reaction Ru(EtCp)2* → Ru(EtCp)* + (EtCp)* on Ru(0001) precovered with 10.1 H per nm², slab cell with a surface area of 1.59 nm² by rev-vdW-DF2 (remark: the search may have missed a lower arrangement of the layer; DFT didn't follow the whole path) -> Ru-C bond length in the transition state (breaking bond) 2.13 Å, magnitude of the imaginary frequency at the transition state in the rigid-slab approximation 79 cm^-1, net adsorbate charge at the transition state from Bader analysis -0.11 e, zero-point energy correction to the forward activation energy -0.12 eV